Simulation summary

We ran r2SCAN+U on PuLiCsBr6 (P-31c) and found that its depth of the opposite-spin VBM below the overall VBM is 0.06 eV and its spin splitting between the conduction band edges is 1.19 eV. We ran r2SCAN+rVV10 on Np3ScK4Se8 (R-3m) and found that its depth of the opposite-spin VBM below the overall VBM is 1.58 eV and its spin splitting between the conduction band edges is 0.31 eV.